First-principles data

| formula | space group | system | method | remark | result |
|---|---|---|---|---|---|
| Zr5Rh2In4 | Pbam | r2SCAN structure, axes c < a < b | HSE06 + Boltzmann transport with a constant relaxation time | the same calculation in r2SCAN missed its lab check on Hall coefficients for a constant mean free path; so anisotropic that a polycrystal's value can lie far from the mean | ordinary weak-field Hall coefficient at 295 K (negative if electron-like) (field along a) -6.55 ×10⁻¹⁰ m³/C; ordinary weak-field Hall coefficient at 295 K (negative if electron-like) (field along b) -3.54 ×10⁻¹⁰ m³/C; ordinary weak-field Hall coefficient at 295 K (negative if electron-like) (field along c) -35.5 ×10⁻¹⁰ m³/C; ordinary weak-field Hall coefficient at 295 K (negative if electron-like) (averaged over directions) -15.2 ×10⁻¹⁰ m³/C |
| LiCu2P2 | I4/mmm | r2SCAN structure | PBEsol + Boltzmann transport with a constant relaxation time | the same calculation in r2SCAN missed its lab check on Hall coefficients for a constant mean free path | ordinary weak-field Hall coefficient at 295 K (negative if electron-like) (field along a) 2.31 ×10⁻¹⁰ m³/C; ordinary weak-field Hall coefficient at 295 K (negative if electron-like) (field along c) 1.35 ×10⁻¹⁰ m³/C; ordinary weak-field Hall coefficient at 295 K (negative if electron-like) (averaged over directions) 1.99 ×10⁻¹⁰ m³/C |
| pašavaite (Pb2Pd3Te2) | - | r²SCAN geometry, a < c < b setting | LAK + Boltzmann transport with a constant relaxation time | the same calculation in r2SCAN missed its lab check on Hall coefficients for a constant mean free path | ordinary weak-field Hall coefficient at 295 K (negative if electron-like) (field along a) 0.352 ×10⁻¹⁰ m³/C; ordinary weak-field Hall coefficient at 295 K (negative if electron-like) (field along b) -3.71 ×10⁻¹⁰ m³/C; ordinary weak-field Hall coefficient at 295 K (negative if electron-like) (field along c) -8.31 ×10⁻¹⁰ m³/C; ordinary weak-field Hall coefficient at 295 K (negative if electron-like) (averaged over directions) -3.89 ×10⁻¹⁰ m³/C |
| Nb6Zn7 | R-3m | r2SCAN structure | r2SCAN + SOC + Boltzmann transport with a constant mean free path | the same calculation in r2SCAN missed its lab check | ordinary weak-field Hall coefficient at 295 K (negative if electron-like) (field along a) 5.66 ×10⁻¹⁰ m³/C; ordinary weak-field Hall coefficient at 295 K (negative if electron-like) (field along c) -30.8 ×10⁻¹⁰ m³/C; ordinary weak-field Hall coefficient at 295 K (negative if electron-like) (averaged over directions) -6.48 ×10⁻¹⁰ m³/C |